Simulation summary

Crystal & Space group & Functional & m$_e$* [m_0] \\
\hline
ScInF₆ & P2/c & r²SCAN+rVV10 & 0.68 \\
triclinic Be$_3$Ga$_7$AlI$_{16}$ & P1, No. 1 & r²SCAN+rVV10 & 0.69 \\